Computed values

1. 6-cation-layer free-standing (0001) slab of hexagonal wurtzite AlN (P63mc), adsorption of NH$_{2}$⁻ at the positive polar face and H⁺ at the opposite face, each at an areal density of 3 per 33 Å², 2×2 cell: PBEsol on r2SCAN+rVV10 geometries (remark: not checked against measurements) surface energy σ (mean of both faces, relative to the crystal and free NH3 at 0 K) 0.55 J/m2, formation energy from bulk wurtzite (P63mc) and free NH$_{3}$ molecules at 0 K 95.1 meV per cation, E$_{ads}$ per charge pair put on the faces of the bare film by taking up NH$_{3}$ (negative if favourable) -4.248 eV
2. EtOH adsorbed on hydroxylated α-Al2O3(0001), with 15.3 bridging OH per nm², undissociated, 0.73 molecules/nm²: r2SCAN+rVV10 total Bader charge summed over the adsorbate atoms, net of nuclear charge -0.02 e, ΔE$_{vac}$ on adsorption 0.02 eV
3. the gas-phase reaction Si(CH2Ph)F3 → SiF3 + CH2Ph: a collision-limit estimate on r2SCAN-D4//PBE0-D3(BJ) (remark: not checked against measurements) common logarithm of an upper bound on the high-pressure-limit rate constant in s⁻¹ at 200 °C -17.2, common logarithm of an upper bound on the high-pressure-limit rate constant in s⁻¹ at 300 °C -10.8, common logarithm of an upper bound on the high-pressure-limit rate constant in s⁻¹ at 400 °C -6.3
4. fluorine substituting for oxygen in amorphous gallium zinc oxide with Ga:Zn = 1:5, O site with d(O–Ga) = 1.81 Å and d(O–Zn) = 1.86, 1.92 Å in the defect-free cell, ε$_{F}$ at CBM, μ = ½E(F$_{2}$) and ½E(O$_{2}$): r²SCAN (remark: a learned potential made the glass; not checked against measurements; one site in one model) formation energy at charge +1 -1.05 eV
5. amorphous SiOCN network in which 11% of the atoms are hydrogen (simulation cell Si$_{40}$O$_{40}$N$_{18}$C$_{10}$H$_{14}$), one N2 molecule, min.-energy site, 1 cell, d(center–nearest atom) = 2.78 Å in pristine glass, min. contact d(N···H) = 2.70 Å: rev-vdW-DF2 on r2SCAN+rVV10 geometries (remark: not checked against measurements; the glass is a bond-switching model; for the intact gas, which may also react with the glass) solution energy (relative to the free gas, negative if bound) -0.25 eV
6. intermediate in the aqueous cleavage of the Si-O bond of Si(OH)-O at a corner of the cube Si8O12, whose other corners bear H (a cluster model of SiO2) by H3PO4, 3 further explicit waters, etchant at 1 mol/L, associative path; at this point: adduct: B3LYP-D4/C-PCM internuclear distance of the scissile Si–O bond to the leaving group 1.718 Å
7. the aqueous cleavage of the Nb-O bond of NbO(OH)2-ONbO(OH)2 (a cluster model of Nb2O5) by OH⁻, 3 further explicit waters, etchant at 1 mol/L, hydrolysis: ωB97M-V/SMD//B3LYP-D4 (remark: this method missed its lab check; includes the metal's uptake of water; the metal may hold too few waters; forms with a further bridge, which can be much lower, were left out) complexation free energy at 25 °C (reactant complex minus separated reactants) -82.6 kJ/mol, transition-state Gibbs energy with respect to the separated reactants (Nb–O scission, 25 °C) -20.5 kJ/mol, free energy of the product complex with respect to the isolated reactants at 25 °C -23.0 kJ/mol
8. reaction Ir(Cp)* + O* → Ir(cyclo[CCHCHCHCH])* + OH* on Ir(111): harmonic transition-state theory on RPBE//rev-vdW-DF2 base-10 logarithm of the per-site forward rate constant in s⁻¹ at 200 °C and unit coverages -8.9, base-10 logarithm of the per-site forward rate constant in s⁻¹ at 300 °C and unit coverages -5.2, base-10 logarithm of the per-site forward rate constant in s⁻¹ at 400 °C and unit coverages -2.5, log10 k$_{b}$ (s⁻¹ per site, unit coverages) at 300 °C 9.9
9. isolated neutral Ga–Br atom pair, head-on impact, CM-frame energies, lowest electronic state obtained: scalar-relativistic r2SCAN (remark: not checked against measurements) distance of closest approach r$_{0}$ at E = 1 eV 1.711 Å, distance of closest approach r$_{0}$ at E = 3 eV 1.647 Å, distance of closest approach r$_{0}$ at E = 10 eV 1.502 Å, distance of closest approach r$_{0}$ at E = 30 eV 1.297 Å, distance of closest approach r$_{0}$ at E = 100 eV 1.032 Å, distance of closest approach r$_{0}$ at E = 300 eV 0.808 Å
10. TiSi2 [Fddd], S trapped at a vacancy of Ti, S next to 4 Ti and 6 Si, one Si atom moved from its own site to a site of Ti: r²SCAN smallest ħω of the three localized S modes in a rigid host lattice 27 meV, second-lowest of the three local vibrational mode energies of S (host atoms fixed) 28 meV, highest of the three localised-mode energies of sulfur (frozen host) 35 meV
11. gas-phase reaction SiCl3(CH2CH2CH3) + Si(OH)(OSiH3)3 → SiCl2(OH)(CH2CH2CH3) + SiCl(OSiH3)3, second reactant: a molecular model of a lone silanol; surface modeled: silica: r2SCAN-D4//ωB97X-D3(BJ) (remark: not checked against measurements) 298 K reaction enthalpy -3.7 kJ/mol
12. Ru2Al3 [I4/mmm], Si on Al's site, the 4e Al site: PBEsol + defect scattering theory (remark: not checked against measurements) Tr(Δρ$_{0}$)/(3c) (c → 0) 4.78 μΩ cm per at.%
13. β-phase Ga$_{2}$O$_{3}$ (010) facet with a hydroxyl layer of 5.8 terminally bound and 5.8 bridge-bonded OH per nm², Hf atom (in C9H24HfN3; bonded to 3 N, and to 3 O of the surface) of the adsorbed product of the step O-H* + Hf(NEtMe)4 → O-Hf(NEtMe)3* + HNEtMe, 0.73 nm⁻² coverage: PBEsol ΔSCF on r2SCAN+rVV10 geometries (remark: not checked against measurements; the product may have lower forms; less sure for a transition metal in a compound) Hf 4f7/2 BE shift (ref. Hf bound to 4 N in gaseous TEMAH) -0.21 eV
14. amorphous In-Ga-Zn-O (In:Ga:Zn = 2:1:1), nearest metal to an H on metal at an O vacancy holding one H (charge -1; with two electrons trapped on metals): LAK on r2SCAN geometries (remark: such values missed their lab check, which had only other elements; a learned potential made the glass; most sites may ionize in a larger cell; some sites include a lasting rearrangement of the glass; most sites are probably less stable than at charge +1) mean magnitude of the ¹¹⁵In quadrupolar coupling constant C_Q over 4 sites where that atom is In 311 MHz, min abs(C_Q) for ¹¹⁵In over 4 sites where that atom is In 154 MHz, highest absolute value of C_Q(¹¹⁵In) across 4 sites occupied by indium 413 MHz, variability (1 SD) in the magnitude of the ¹¹⁵In QCC (C_Q) across 4 In-occupied sites 119 MHz
15. cubic C [Fd-3m, #227], O$_\text{i}$, defect conc. 1E20/cm³, charge 0: PBEsol (partly with r2SCAN force constants) + T-matrix and Boltzmann transport (remark: the same calculation in r2SCAN missed its lab check; from a small supercell, whose images affect the defect strongly) ⟨τ$_{ph}$-def⁻¹⟩ at 4 THz 140 ns⁻¹, ⟨τ$_{ph}$-def⁻¹⟩ at 6 THz 1.0 ns⁻¹, ⟨τ$_{ph}$-def⁻¹⟩ at 8 THz 2.7 ns⁻¹, ⟨τ$_{ph}$-def⁻¹⟩ at 12 THz 47 ns⁻¹, ⟨τ$_{ph}$-def⁻¹⟩ at 16 THz 74 ns⁻¹, ⟨τ$_{ph}$-def⁻¹⟩ at 24 THz 81 ns⁻¹
16. bcc Mo(111) with one adsorbed F atom per cell, 155 Å² surface cell: r²SCAN mean Mo-F nearest-neighbour distance for bonds between added atoms and the substrate 1.88 Å
17. cubic Ni$_{3}$Si [Pm-3m, #221], B$_\text{i}$, B$_{2}$H$_{6}$ and H$_{2}$ partial pressures of 1 bar each, compound formation neglected: PBEsol on rescaled r2SCAN geometries (remark: not checked against measurements) log10 of the equilibrium concentration of dissolved B in atoms per host atom at 100 °C -4.9
18. the gas-phase oxidative addition Rh(acac) + SiH2Cl2 → Rh(SiH2Cl)(acac)Cl, acac: acetylacetonate: transition-state theory with Eckart tunneling on ωB97M-V//ωB97X-D3(BJ) (remark: this method missed its lab check on rates; in ωB97M-V at 300 °C it's limited by collisions, so only an upper bound; a ground state's spin is unsure; needs a change of spin, so may be far slower; overstated, as the saddle lies below the reactants; may be far slower at low pressure) high-pressure-limit log₁₀(reaction efficiency per collision) on the singlet PES at 100 °C 0.0, high-pressure-limit log₁₀(reaction efficiency per collision) on the singlet PES at 200 °C 0.0, high-pressure-limit log₁₀(reaction efficiency per collision) on the singlet PES at 300 °C 0.0, high-pressure-limit log₁₀(reaction efficiency per collision) on the singlet PES at 400 °C 0.0
19. ZnO, N$_\text{O}$, net magnetization 1 μB (q = 0), 0 μB (q = -1): DD-r2SCAN (remark: this level is far from its measurements) ε(-1/0) − E$_{v}$ 1.94 eV, E$_{c}$ − ε(-1/0) 1.41 eV; vs experiment: ZnO (P63mc): defect level above the valence band 1.6 eV (for N, deep acceptor, (0/-1) transition, N on O site, photo-EPR), defect level above the valence band 180 meV (for N, acceptor, photoluminescence)
20. clean Ru(0001), reaction Ru(tmm)(CO)3 → Ru(tmm)(CO)2* + CO* (Ru(tmm)(CO)3 = tricarbonyl(trimethylenemethane)ruthenium) at a full inhibitor layer of methanethiol (bound by MeSH → CH3S* + ½ H2; 6.3 per nm²), A = 1.57 nm² per cell: rev-vdW-DF2//r2SCAN+rVV10 (remark: not checked against measurements; a spectator ligand has slipped on or left its metal; the inhibitors move aside, over an unknown barrier) reaction energy with the products still adsorbed, referenced to the separated reactants 0.46 eV
21. HfO$_{2}$ with the monoclinic P21/c structure, Ca acceptors on 3.12% of the cation sublattice, O-site vacancies (1.56%) providing charge compensation, coherent with the (001) plane of the polar phase at 0% biaxial strain, in its own most stable orientation, one SQS supercell (Hf$_{31}$CaO$_{63}$): r2SCAN+rVV10 unit-cell angle β 98.7 deg, cell volume normalized per cation site 34.17 Å³, half the trace of the in-plane stress tensor (tensile positive) -0.9 GPa
22. α-cristobalite SiO2(101) with 4.9 single silanols per nm², reaction O-SiMe2(NMe2)* + NH2 → O-SiMe2(NMeCH2)* + NH3 (hydrogen abstraction by a radical; following O-H* + SiMe2(NMe2)2 → O-SiMe2(NMe2)* + HNMe2; the grafted Si is bonded to one O of the surface), 1.63 nm² cell: transition-state theory on ωB97M-V//r2SCAN+rVV10 with a CCSD(T) cluster correction (remark: not checked against measurements; depends on whether the radical takes a hydrogen bond) log10 of the reaction rate per free site in s⁻¹ from the gas at 1 Torr and 100 °C -0.4, log10 of the reaction rate per free site in s⁻¹ from the gas at 1 Torr and 200 °C 0.4, log10 of the reaction rate per free site in s⁻¹ from the gas at 1 Torr and 300 °C 0.9, log10 of the reaction rate per free site in s⁻¹ from the gas at 1 Torr and 400 °C 1.3
23. monoclinic HfO$_{2}$ [P2$_{1}$/c, #14], B$_\text{i}$, charge-state-specific ground-state geometry: HSE (remark: not checked against measurements) ΔE^f (q = +1, E$_{F}$ = E$_{v}$, hydrostatic, ΔV/V$_{0}$ = -1.5%) 87 meV, ΔE^f (q = +1, E$_{F}$ = E$_{v}$, hydrostatic, ΔV/V$_{0}$ = +1.5%) -98 meV, E$_{form}$(ε$_{biax}$ = -2%) − E$_{form}$(ε$_{biax}$ = 0), (001) plane, q = +1, E$_{F}$ = E$_{V}$ 219 meV, E$_{form}$(ε$_{biax}$ = +2%) − E$_{form}$(ε$_{biax}$ = 0), (001) plane, q = +1, E$_{F}$ = E$_{V}$ -284 meV, change in defect formation energy at -1% strain under uniaxial stress along [100], charge state +1, Fermi level at the VBM 51 meV, change in defect formation energy at +1% strain under uniaxial stress along [100], charge state +1, Fermi level at the VBM -54 meV
24. H$_{3}$O⁺-assisted cleavage of the Si–N bond of Si(NH$_{2}$)$_{2}$F-NH$_{2}$ (a Si3N4 model cluster) by HF in water, reactants plus 3 explicit H2O, preformed etchant complex conc. 1 M, associative mechanism: ωB97M-V/SMD//B3LYP-D4 (remark: this method missed its lab check) Gibbs free energy change from the separated reactants to the fourth intermediate (an adduct) at 25 °C -113.6 kJ/mol, G$_{rel}$ of the 3rd TS (3 H transfers, T = 25 °C, separated reactants as reference) -100.0 kJ/mol, relative Gibbs energy of intermediate 5 (adduct, 25 °C, separated reactants = 0) -180.5 kJ/mol, free energy of the Si–N bond-breaking transition state TS4 relative to the isolated reactants at 25 °C -128.7 kJ/mol, free energy of the product complex with respect to the isolated reactants at 25 °C -196.0 kJ/mol